Calculated properties

| compound | space group | case | method | remark | result | observed |
|---|---|---|---|---|---|---|
| Sc2GaN3 | P-3m1 | -0.5% biaxial strain in the (0001) plane | PBEsol | - | lowest optical-branch frequency at the BZ center (negative for an imaginary mode) 121.7 cm^-1; mean clamped-ion dielectric constant 9.715; long-wavelength index of refraction (isotropic average) 3.117 | - |
| B1 potassium fluoride | - | uniaxial strain ∥ [111]: +1.5%, transverse dimensions constant | PBEsol | - | lowest optical-branch frequency at the BZ center (negative for an imaginary mode) 175.4 cm^-1; mean clamped-ion dielectric constant 2.009; long-wavelength index of refraction (isotropic average) 1.417; birefringence n<sub>∥</sub> − n<sub>⊥</sub> relative to the optic axis 0.000 | unstrained KF (Fm-3m): electronic permittivity = 1.85, refractive index = 1.352 (single crystal, at 589 nm, 298 K) |
| InGa<sub>3</sub>TeSe<sub>3</sub> | No. 156 | +2% uniaxial strain parallel to [11-20] | PBE+D3(BJ) | - | lowest optical-branch frequency at the BZ center (negative for an imaginary mode) 17.17 cm^-1 | - |
| Ag2CdTl | Pmm2 | - | PET-MAD-S 1.6 (machine-learned potential) | - | lowest optical-branch frequency at the BZ center (negative for an imaginary mode) 45.29 cm^-1 | - |
| MgAl3 | Cmmm | +3% biaxial strain in the (001) plane | MACE-MPA-0 (machine-learned potential) | - | lowest optical-branch frequency at the BZ center (negative for an imaginary mode) 75.01 cm^-1 | - |
| Na2SnMoO6 | R-3 | - | PBEsol | - | lowest optical-branch frequency at the BZ center (negative for an imaginary mode) 66.67 cm^-1; mean clamped-ion dielectric constant 5.434 | - |
| Al2O3 | R3m | -1.2% uniaxial strain along [0001] | PBEsol | - | lowest optical-branch frequency at the BZ center (negative for an imaginary mode) 231.4 cm^-1 | - |
| wurtzite gallium(III) arsenide | - | under an applied pressure of 2 GPa | r2SCAN | - | lowest optical-branch frequency at the BZ center (negative for an imaginary mode) 58.24 cm^-1 | - |
| Fe<sub>3</sub>Co<sub>2</sub>Ni<sub>7</sub> | No. 38 | - | MACE-MPA-0 (machine-learned potential) | - | lowest optical-branch frequency at the BZ center (negative for an imaginary mode) 111.1 cm^-1 | - |
| AlBAs<sub>2</sub> | No. 160 | +3% uniaxial strain parallel to [0001] | LDA | - | lowest optical-branch frequency at the BZ center (negative for an imaginary mode) 90.26 cm^-1 | - |
| InGa2PAs2 | P3m1 | +1% uniaxial strain along [11-20] | GFN1-xTB (tight binding) | - | lowest optical-branch frequency at the BZ center (negative for an imaginary mode) 31.54 cm^-1 | - |
| hcp nickel | No. 194 | -1.6% uniaxial strain parallel to [1-100] | MACE-MPA-0 (machine-learned potential) | - | lowest optical-branch frequency at the BZ center (negative for an imaginary mode) 131.6 cm^-1 | - |
| B2PN | P-4m2 | -2.4% biaxial strain in the (001) plane | PET-OMat-S (machine-learned potential) | - | lowest optical-branch frequency at the BZ center (negative for an imaginary mode) 391.2 cm^-1 | - |
| FeSbAs | No. 31 | biaxial ε<sub>∥</sub> = -0.5%, (001) plane | PBE | - | lowest optical-branch frequency at the BZ center (negative for an imaginary mode) 91.88 cm^-1 | - |
| BaNi2GeAs | C2/m | - | SevenNet-0 (machine-learned potential) | - | lowest optical-branch frequency at the BZ center (negative for an imaginary mode) 34.22 cm^-1 | - |
| CdZnSi | No. 187 | - | PET-MAD-S 1.6 (machine-learned potential) | - | lowest optical-branch frequency at the BZ center (negative for an imaginary mode) 13.57 cm^-1 | - |
| Li3P | P6/mmm | - | PBEsol | doubtful | lowest optical-branch frequency at the BZ center (negative for an imaginary mode) 66.92 cm^-1 | - |
| LiBaBiTeO<sub>6</sub> | No. 216 | - | PBE | - | lowest optical-branch frequency at the BZ center (negative for an imaginary mode) -230.8 cm^-1 | - |
| Fe<sub>3</sub>Co<sub>2</sub>Ni<sub>2</sub> | No. 8 | - | MACE-MPA-0 (machine-learned potential) | - | lowest optical-branch frequency at the BZ center (negative for an imaginary mode) 130.8 cm^-1 | - |
| strontium zirconium oxide (SrZrO<sub>3</sub>) | No. 221 | under an applied pressure of 5 GPa | r2SCAN | - | lowest optical-branch frequency at the BZ center (negative for an imaginary mode) -53.52 cm^-1 | - |
| Cd<sub>2</sub>SeTe | No. 156 | biaxial ε<sub>∥</sub> = -3%, (0001) plane | PBE | - | lowest optical-branch frequency at the BZ center (negative for an imaginary mode) 28.95 cm^-1 | - |
| Cd<sub>5</sub>ZnS<sub>5</sub>Se | No. 156 | - | PET-OMAD-S (machine-learned potential) | - | lowest optical-branch frequency at the BZ center (negative for an imaginary mode) 25.04 cm^-1 | - |
| Cs2RbPb3I9 | P-3m1 | - | PBE | - | lowest optical-branch frequency at the BZ center (negative for an imaginary mode) -27.08 cm^-1 | - |
| trigonal elemental selenium | No. 152 | biaxial ε<sub>∥</sub> = +2%, (0001) plane | LDA | doubtful: it relaxed to a cell whose proportions differ from the given one's by over 8% | lowest optical-branch frequency at the BZ center (negative for an imaginary mode) 131.2 cm^-1 | - |